DFT results

At the r2SCAN level, cubic Ga$_{2}$LaY (Fm$\bar{3}$m) shows an average Bader volume of La of 23.9 Å^3, an average Bader volume of Y of 18.0 Å^3 and an average Bader volume of Ga of 28.6 Å^3.

At the r²SCAN+rVV10 level, trigonal CeCs$_{2}$Se$_{4}$Y (P$\bar{3}$m1) shows a conduction-band effective mass of 0.80 m₀.

At the r2SCAN level, monoclinic Co$_{2}$Fe$_{2}$Ni$_{5}$ (C2/m) shows a zz component of the Fe electric-field-gradient tensor in its principal axis system of -1.03 ×10²¹ V/m², an EFG asymmetry parameter η at the Fe site of 0.74, a zz component of the Co electric-field-gradient tensor in its principal axis system of -3.09 ×10²¹ V/m², an EFG asymmetry parameter η at the Co site of 0.41, a magnitude of the Co quadrupole coupling constant of 31.4 MHz and a max. NQR freq. (Co) of 6.61 MHz.

At the r2SCAN level, Fe4Pt5 (I4/mmm) shows a shortest Fe–Pt distance of 2.64 angstrom.